Computed values

[DFT-r2SCAN] NbMoB in Cmcm, orthorhombic, substrate: TiO2(001): strain at the best simple match to rutile TiO2(001) = 2.6 %, smallest cell that fits rutile TiO2(001) within 2% = 106 Å²